Calculated properties

LaCuAgGe2 (space group I-4m2)
functional: r2SCAN+rVV10
near-Fermi-level density of states (DOS, window half-width ≈ 0.2 eV): 0.253 states/eV per atom

NbP2 (space group Immm)
functional: MS0
near-Fermi-level density of states (DOS, window half-width ≈ 0.2 eV): 0.117 states/eV per atom